[DD-RSH-CAM + a hydrogenic model with r²SCAN's band mass] rhombohedral ZnInGaO4 (R3m), zinc-site zirconium (remark: less sure for a partly filled d or f shell; the host's gap may be too wide): transition level above valence band (+2/+1) = 4.36 eV, transition level below conduction band (+2/+1) = 0.11 eV, transition level above valence band (+1/0) = 4.44 eV, transition level below conduction band (+1/0) = 0.03 eV